{"compound": "H-terminated Ge(110) (one H per surface Ge atom)", "system": "etch step (*Ge)(*GeH)2Ge(OH) + H2O(g) + H2O(g) → (*Ge)(*GeH)Ge(OH)2 + *GeH2 + H2O(g) (H2O breaking the Ge-Ge chain bond, with a second H2O as the proton's relay), periodic slab with a lateral area of 1.36 nm²", "method": "HSE06-D3(BJ)//r2SCAN+rVV10", "remark": "not checked against measurements", "pre-reaction coadsorption energy of the two molecules (negative values indicate binding) [eV]": -0.82, "reaction energy ΔEr (free reactants → free products) [eV]": 0.99, "reaction energy from separated reactants to adsorbed products [eV]": 0.72, "desorption energy of the gas-phase product [eV]": 0.28}
{"compound": "amorphous SiO₂ with a free OH density of 1.4 nm⁻²", "system": "etch step (*O)3Si(OH) + HF(g) + NH3(g) → (*O)3SiF + H2O(g) + NH3(g) (HF replacing OH, with NH3 as the proton's relay), Si site, reactant r(Si-O) = 1.62, 1.63, 1.65, 1.66 Å, rupture of the 1.62 Å bond, A_cell = 1.45 nm²", "method": "RPBE//r2SCAN+rVV10", "remark": "not checked against measurements; one patch of a glass that a learned potential made; one site of one small amorphous model; the surface is metastable, as it has a lower form", "pre-reaction coadsorption energy of the two molecules (negative values indicate binding) [eV]": -0.78, "reaction energy ΔEr (free reactants → free products) [eV]": -0.43, "reaction energy from separated reactants to adsorbed products [eV]": -0.20, "total desorption energy of the two gaseous products [eV]": -0.23}
{"compound": "β-Si₃N₄(0001) with surface densities of 6.0 NH₂/nm² and 6.0 NH/nm²", "system": "etch step (*N)2(*NH)SiF + HF(g) + NH3(g) → (*N)(*NH)SiF2 + *NH + NH3(g) (HF breaking the Si-N back bond (to *N), with NH3 as the proton's relay), lateral cell area of 1.50 nm²", "method": "RPBE//r2SCAN+rVV10", "remark": "not checked against measurements; a proton is already shared or passed in the adsorbed state", "ΔEco-ads of the two molecules prior to reaction (negative means binding) [eV]": -0.46}